Computed values

## wurtzite GaN in P63mc, #186, defect pair of Ge replacing Ga and Mg replacing Ga, charge 0, C1 symmetry, local vibrational mode: the highest of 4, mostly of atoms other than the defect's Mg
r2SCAN results
remark: may lie within the host's longitudinal optical band
fraction of the mode's kinetic energy on one N atom 2.07 Å from the defect Mg atom: 0.62
fraction of the mode's kinetic energy on one N atom 2.02 Å from the defect Mg atom: 0.04
kinetic energy distribution (KED) fraction for one germanium atom in the vicinity of the defect: 0.03